{"compound": "MnFe2Co", "space_group": "P4mm, tetragonal", "system": "(110) facet, 8.0 Å film", "method": "PBE", "density of states within about 0.2 eV of the Fermi level [states/eV per atom]": 1.227, "spin polarisation near the Fermi level [%]": 12.63, "largest spin moment on one atom [μB]": 3.020}
{"compound": "dinickel germanide", "space_group": "P63/mmc, hexagonal", "system": "(11-20) facet, 4.0 Å film", "method": "PW91", "work function [eV]": 4.64}
{"compound": "ScGaAl2SiO8", "space_group": "Cm, monoclinic", "method": "PBE", "mean electron effective mass [electron masses]": 0.43}
{"compound": "indium monoantimonide", "space_group": "P4/nmm, tetragonal", "system": "2D form, 3 layers", "method": "PBE+D3(BJ)", "mean distance to the nearest neighbour [Å]": 2.991, "height between the outermost atoms [Å]": 13.34, "mean spacing of the layers [Å]": 4.862}
{"compound": "ordered Ga0.5Al0.5N", "space_group": "Pmn21, orthorhombic", "method": "PBEsol", "calculated band gap [eV]": 2.89}
{"compound": "HfNbCN", "space_group": "R3m, rhombohedral", "system": "(11-20) facet, 8.0 Å film", "method": "PBE", "density of states within about 0.2 eV of the Fermi level [states/eV per atom]": 0.434}
{"compound": "rutile-type silicon(IV) oxide", "system": "(001) facet, 6.7 Å film", "method": "PW91", "remark": "doubtful: it includes the strain energy of another functional's geometry", "surface energy [J/m²]": 2.83, "measured": "SiO2 (amorphous): mean surface energy = 0.259 J/m² (296 K, surface enthalpy, dried precipitated silica gel, heat of solution calorimetry)"}
{"compound": "K3ClI2", "space_group": "P-3m1, trigonal", "system": "S substitutional on I, 1 in 8", "method": "r2SCAN", "net spin moment of the cell [μB]": 1}
{"compound": "Al3N2As", "space_group": "Imm2, orthorhombic", "system": "(100) facet, 9.9 Å film", "method": "PBE", "mean distance to the nearest neighbour [Å]": 1.971, "distance between the film's outermost nuclei [Å]": 9.834, "shortest distance between two atoms [Å]": 1.815}
{"compound": "wurtzite cadmium monosulfide", "space_group": "P63mc, hexagonal", "system": "(11-20) facet, 4.2 Å film", "method": "LDA", "calculated band gap [eV]": 2.51, "measured": "bulk CdS (P63mc): band gap = 2.5 eV (298 K)"}
{"compound": "rock salt lead monoselenide", "system": "(001) facet, 15.3 Å film", "method": "PBEsol", "surface energy [J/m²]": 0.26}
{"compound": "ordered Ge0.5Si0.5O2", "space_group": "C2221, orthorhombic", "system": "In substitutional on Ge, 1 in 4", "method": "PBE+D3(BJ)", "remark": "doubtful: it includes the strain energy of another functional's geometry", "substitution energy [eV]": 3.36}